When Sc2GaAl2N5 (space group R-3m) is calculated with PBEsol, the mean atomic volume is 9.7 A^3/atom.
When Ga3TlSr2P4 (space group Cm, no. 8) is calculated with r2SCAN, the mean atomic volume is 23.7 A^3/atom.
When Sc3Se2S (space group Immm, no. 71) (uniaxial strain ∥ [001]: +2%) is calculated with MS0, the mean atomic volume is 19.9 A^3/atom.
When anti-ThCr2Si2-type BiLa2O2 (-0.8% biaxial strain parallel to (001)) is calculated with PBEsol, the mean atomic volume is 22.7 A^3/atom.
When InScF4 (space group C2/c, no. 15) is calculated with PET-MAD-S 1.6 (machine-learned potential), the mean atomic volume is 16.2 A^3/atom.
When ZnIr2V (space group P4/mmm, no. 123) is calculated with SCAN, the mean atomic volume is 13.3 A^3/atom.
When Y2In2AlN5 (space group R-3m) is calculated with HSE06, the mean atomic volume is 12.4 A^3/atom.
When InZnScLu (space group I4/mmm, no. 139) (-3% biaxial strain parallel to (110)) is calculated with PBEsol, the mean atomic volume is 20.5 A^3/atom.